{"formula": "zinc-blende GaP", "sg": "F-43m, No. 216", "case": "Hf-for-Ga substitution, charge state +1", "xc": "HSE06 (partly with r2SCAN force constants) + T-matrix", "remark": "not checked against measurements; the defect's scattering is probably a little low; a charged defect's resonance can depend on the cell's size; from a small supercell, whose images affect the defect strongly", "lowest phonon scattering resonance frequency (sharp or broad) from phase-shift analysis [THz]": 2.1}
{"formula": "interstitial O near the interface of Si2N2O on Si(001)", "case": "3.8 Å into the Si from interface 2, bonded to 2 Si at charge 0, Fermi level at the VBM of Si, against O2 molecules", "xc": "DFT-r2SCAN", "remark": "one site in one model; not checked against measurements", "formation energy of the defect with charge q = 0 [eV]": -3.24}
{"formula": "rutile F2Mg", "case": "Nb-for-Mg substitution", "xc": "DFT-HSE06", "nearest-neighbor Nb-F distance (charge state 0) [angstrom]": 2.15, "displacement of Nb from the lattice site in charge state 0 [angstrom]": 0.01}
{"formula": "clean AlN(10-10)", "case": "Si atom (bonded to N and 3 C; one of 2 alike) of intact adsorbed SiMe3(NHSiMe3), θ = 0.59 nm⁻²", "xc": "r2SCAN on r2SCAN+rVV10 geometries", "remark": "at best metastable, as a reacted form is lower", "ground-state QTAIM charge of Si [e]": 2.83, "Si Bader charge (core-hole state, incl. hole charge) [e]": 2.02, "Bader electrons gained by the adsorbate upon core-hole creation (overestimates the charge transfer)": 0.15}
{"formula": "Zn on Si's site near the interface of amorphous SiO2 on amorphous InGaZnO4", "case": "2.3 Å into the amorphous SiO2 from interface 1, at a site bonded to 4 O", "xc": "DFT-HSE06", "remark": "one site in one model; includes a wider rearrangement of the stack; involves a charge at which the stack's own anions bond to each other; not converged with the cell's size; this method missed its lab check; includes rebonding", "energy of the vertical +2 → +1 charge transition level measured from the valence band edge of amorphous InGaZnO4 [eV]": 2.98, "E_rel (q: +2 → +1, after the vertical transition) [eV]": 2.08, "mass-weighted atomic displacement on charge capture or emission, ΔQ (+2/+1) [amu^½ Å]": 12.7}
{"formula": "outward diffusion of B at the Ru(10-10) surface", "case": "1.4 B atoms/nm², from its most stable site up to 2.15 Å deep to that on the surface", "xc": "r2SCAN+rVV10 on rescaled rev-vdW-DF2 geometries", "remark": "not checked against measurements; a host atom moved far off its site", "overall ΔE‡ (no ZPE correction) [eV]": 0.78}
{"formula": "hydroxylated monoclinic ZrO2(-111), with 2.3 terminal OH, 2.3 bridging OH and 2.3 H2O per nm²", "case": "reaction O-H* + InMe3 → O-InMe2* + CH4 (first ligand exchange), 1.33 nm² cell", "xc": "HSE06-D3(BJ)//r2SCAN+rVV10", "remark": "not checked against measurements", "ΔE_rxn from the separated reactants to the separated products [eV]": -2.23, "energy of reaction from isolated reactants to adsorbed products, before any product desorbs [eV]": -2.47, "energy of desorption of the gaseous product [eV]": 0.23}
{"formula": "gaseous HfCp2Cl", "case": "name: chlorobis(cyclopentadienyl)hafnium", "xc": "binary-encounter-Bethe (BEB) theory on G0W0 levels//ωB97X-D3(BJ)", "remark": "not checked against measurements", "kiz (Maxwellian, Te = 2 eV) [m³/s]": 2.3e-15, "kiz (Maxwellian, Te = 3 eV) [m³/s]": 1.2e-14, "kiz (Maxwellian, Te = 5 eV) [m³/s]": 6e-14, "kiz (Maxwellian, Te = 10 eV) [m³/s]": 2.6e-13}